Computed values

α-cristobalite SiO2(101) with a single-silanol density of 4.9 nm⁻², band of the Si-O stretch of OH bonded to Si (mixed with the bend of OH bonded to Si; motion of the slab's own bonds; 6 modes per cell) at the reacting site before the step O-H* + Mo(NtBu)2(NMe2)2 → O-Mo(NtBu)2(NMe2)* + HNMe2, cell area 1.6 nm² / PBEsol (remark: not checked against measurements) / out-of-plane IR intensity per cell 390 km/mol
otherwise H-covered Si(001)-2×1, band of the umbrella of SiH3 bonded to Ge (one mode per cell) at the reacting site after the step SiH3CH3(g) → SiH3* + CH3* (at the two atoms of one dimer (bare Si and bare Ge)), 2.4 nm² cell / rev-vdW-DF2 (remark: not checked against measurements; the product may have lower forms) / out-of-plane IR intensity per cell 120 km/mol
a-InGaZnO4 terminated by OH at an areal density of 6.9 nm⁻², band of the torsion of OH bonded to Ga (one mode per cell) at the reacting site before the step O-H* + O-AlMe2* → (O)2AlMe* + CH4 (earlier: AlMe3 monomer binds at O-H and loses Me as CH4), cell area 1.2 nm² / rev-vdW-DF2 (remark: not checked against measurements; one small patch, and a learned potential made the glass) / out-of-plane IR intensity per cell 10 km/mol
adsorbate-free Ge(001)-(2x1), band of the wag of PH2 bonded to Ge (one mode per cell) at the reacting site after the step PH3(g) → PH2* + H* (at the two atoms of one dimer (bare Ge and bare Ge)), cell area 2.6 nm² / PBEsol (remark: not checked against measurements; the product may have lower forms) / out-of-plane IR intensity per cell 1.0 km/mol
pristine Ru(0001), band of the C-H stretch of CH bonded to two C and Ru (the lower in wavenumber of 2 such; 4 modes per cell) at the reacting site after the step RuCp2 → Ru(C5H5)* + C5H5*, cell area 1.0 nm² / r²SCAN+rVV10 (remark: not checked against measurements; the product may have lower forms) / out-of-plane IR intensity per cell 1.3 km/mol
4H-SiC(0001) with 1 ML of OH atop the surface Si atoms, band of the bend of OH bonded to Mo and Si (the higher in wavenumber of 2 such; one mode per cell) at the reacting site after the step O-H* + MoO2Cl2 → O-MoO2Cl* + HCl, cell area 1.0 nm² / PBEsol (remark: not checked against measurements; an idealized termination; the product may have lower forms; rough, from few k-points) / infrared intensity per cell, sum of the two in-plane polarizations 470 km/mol
pristine Cu(111), band of the antisymmetric C-H stretch of CH3 bonded to N (2 modes per cell) at the reacting site after the step SiMe3(NMe2) → SiMe3* + NMe2*, cell area 0.9 nm² / rev-vdW-DF2 (remark: not checked against measurements; the product may have lower forms) / out-of-plane IR intensity per cell 5.0 km/mol
β-Si3N4(0001) with 6.0 NH2 and 6.0 NH per nm², band of the antisymmetric Si-N stretch of NH bonded to two Si (one mode per cell) at the reacting site after the step N-H* + MoF6 → N-MoF5* + HF, 1.5 nm² cell / PBEsol (remark: not checked against measurements; other bonds also changed, which the equation doesn't show; the product may have lower forms; less sure, as it couples to atoms that were held; rough, from few k-points) / infrared intensity per cell, sum of the two in-plane polarizations 360 km/mol
monoclinic HfO2(001) after amination, bearing bridging NH2 at 3.8 nm⁻² and bridging OH at 3.8 nm⁻², band of the bend of OH bonded to two Hf and Mo (the higher in wavenumber of 2 such; one mode per cell) at the reacting site after the step N-H* + MoO2Cl2 → N-MoO2Cl* + HCl, cell area 1.1 nm² / r²SCAN+rVV10 (remark: not checked against measurements; the product may have lower forms) / out-of-plane IR intensity per cell 0.4 km/mol
hydroxylated α-Al2O3(0001) surface with 15.3 bridging OH groups per nm², band of the Mo-O stretch of OH bonded to Mo (one mode per cell) at the reacting site after the step O-MoCl4* + H2O → O-MoCl3(OH)* + HCl (earlier: MoCl5 binds at O-H and loses Cl as HCl), cell area 1.4 nm² / PBEsol (remark: not checked against measurements; the product may have lower forms; less sure, as it couples to atoms that were held) / out-of-plane IR intensity per cell 0.3 km/mol
pristine Rh(111), band of the antisymmetric C-H stretch of CH3 bonded to two Rh (one mode per cell) at the reacting site after the step OMe* → O* + CH3* (earlier: OMe is adsorbed alone), cell area 1.0 nm² / r²SCAN+rVV10 (remark: not checked against measurements; the product may have lower forms) / out-of-plane IR intensity per cell 0.0 km/mol
pristine Al(111), band of the Al-Cl stretch of Cl bonded to Al and Mo (the higher in wavenumber of 2 such; 2 modes per cell) at the reacting site after the step MoCl4* → MoCl3* + Cl* (earlier: MoCl5 dissociates at its bond to Cl), cell area 1.1 nm² / rev-vdW-DF2 (remark: not checked against measurements; the product may have lower forms) / out-of-plane IR intensity per cell 20 km/mol